formula	symmetry	case	method	remark	lowest plasmon excitation energy (polarization-averaged or polarized along the best-conducting direction) [eV]
Y₂SbTe₅	Amm2, orthorhombic	wavelength: 800, thickness: 10	PBEsol, for the best-conducting or the mean polarisation	above a zero of ε1 at 3.23 eV that is too damped to count	16.40
CoZr₄P	P4/mcc, tetragonal	-	r2SCAN+rVV10, for the best-conducting or the mean polarisation	-	17.73
In₂NiMg	Cmcm, orthorhombic	-	r2SCAN, for the best-conducting or the mean polarisation	-	12.54
Sn2Sb3Te2	R-3m	-	r2SCAN, for the best-conducting or the mean polarisation	-	15.71
Nb₃KO₇	I-4m2, tetragonal	-	r2SCAN, for the best-conducting or the mean polarisation	-	1.97
β-Cu₃Sb	-	-	r2SCAN, for the best-conducting or the mean polarisation	above a zero of ε1 at 0.76 eV that is too damped to count	13.60
Zn₃Pd₂Ca	P6/mmm, hexagonal	wavelength: 532, thickness: 10	PBEsol, for the best-conducting or the mean polarisation	-	6.64
IrZrHf	Fmmm, orthorhombic	-	r2SCAN+rVV10, for the best-conducting or the mean polarisation	above a zero of ε1 at 0.47 eV that is too damped to count	10.12